Calculated properties

With r²SCAN+rVV10, we obtain for BaPtZnIn in R3m (remark: doubtful: it includes the strain energy of another functional's geometry) a formation energy of -0.63 eV per atom. Calculations on TaOs2In in Fm-3m with OFR2 yield a formation energy of -0.12 eV per atom. Calculations on Rb3K2I5 in Immm with SevenNet-l3i5+D3(BJ) (machine-learned potential) yield a formation energy of -1.70 eV per atom. With DFT-LDA, we obtain for rhombohedral LaLiTe2 in R-3m a formation energy of -1.35 eV per atom. With DFT (PBEsol), we obtain for tetragonal rubidium hexabromotitanate(IV) in I4/m a formation energy of -1.64 eV per atom. Experimentally, Rb2TiBr6 (Fm-3m) has a formation enthalpy of -1517 kJ/mol, or -1.747 eV/atom. With DFT (PBEsol), we obtain for tetragonal AlCs2Br5 in P4/mmm a formation energy of -1.63 eV per atom. Calculations on hexagonal Zr4C2AsSe in P-6m2 with DFT (r2SCAN) yield a formation energy of -1.30 eV per atom. Calculations on trigonal In2Au2Sb in P-3m1 with DFT (PBEsol) yield a formation energy of -0.11 eV per atom. With rev-vdW-DF2, we obtain for tetragonal NiRh2ScB in P4/mmm a formation energy of -0.70 eV per atom. Calculations on tetragonal Al6AuLa in P4/mmm with DFT (r2SCAN) yield a formation energy of -0.43 eV per atom. Calculations on tetragonal Li2Cs2SeTe in P4mm with DFT (PBEsol) yield a formation energy of -1.13 eV per atom. Calculations on orthorhombic Ga3P2As in Imm2 with rVV10 (remark: doubtful: it includes the strain energy of another functional's geometry) yield a formation energy of -0.36 eV per atom. Calculations on tetragonal Mg2TeH2 in I4/mmm with hybrid DFT (HSE06) (remark: doubtful: it includes the strain energy of another functional's geometry) yield a formation energy of -0.36 eV per atom. Calculations on rhombohedral TaSc6O12 in R-3 with DFT (r2SCAN) yield a formation energy of -3.58 eV per atom. Calculations on Pt3In2S2 in R-3m with DFT (PBEsol) yield a formation energy of -0.42 eV per atom. Calculations on Co2Ni2GeSi in P4mm with DFT-LDA (remark: doubtful: it includes the strain energy of another functional's geometry) yield a formation energy of -0.35 eV per atom. With DFT (r2SCAN), we obtain for Zr3Zn in Pm-3m a formation energy of -0.13 eV per atom. Calculations on trigonal In2PBi in P3m1 with BEEF-vdW yield a formation energy of 0.01 eV per atom. Calculations on trigonal In2Te in P-3m1 with MACE-MPA-0 (machine-learned potential) yield a formation energy of -0.23 eV per atom. In the lab, In2Te (orthorhombic, Pnnm) shows a formation enthalpy of -79.9 kJ/mol, or -0.276 eV/atom (298 K). Calculations on tetragonal Cu4Ca4SbAs3 in I4mm with DFT (PBEsol) yield a formation energy of -0.72 eV per atom. With PET-OMat-S (machine-learned potential), we obtain for monoclinic MnScLi2Se4 in P2/m a formation energy of -1.16 eV per atom. With DFT (r2SCAN), we obtain for tetragonal ZnHg2Se2Te in I-4m2 a formation energy of -0.39 eV per atom. With optPBE-vdW, we obtain for Cu2HgSnTe3Se in Cm a formation energy of -0.15 eV per atom. With optB88-vdW, we obtain for Ruddlesden–Popper Hf2Ba3S7 in I4/mmm a formation energy of -2.23 eV per atom.